Computed values

Within hybrid DFT (HSE06), substitutional Nb on an Hf site near the amorphous HfO2/amorphous SiO2 interface (0.2 Å from interface 2 in a-HfO2, coordinated by 7 O) (remark: one site in one model; this method missed its lab check) is found to have a Fermi contact coupling of 93Nb at the atom carrying the most spin, charge state 0 of -404.8 MHz.